{"formula": "titanium monosilicide (TiSi)", "sg": "Cmmm, orthorhombic", "case": "+0.8% biaxial strain in the (010) plane", "xc": "DFT (PBE)", "calculated band gap [eV]": 0.0, "measured": "unstrained TiSi (Pnma): band gap 0 eV (metallic, no gap)"}
{"formula": "TiNi2In", "sg": "Fm-3m", "case": "+0.75% biaxial strain in the (001) plane", "xc": "DFT (PBEsol)", "calculated band gap [eV]": 0.0}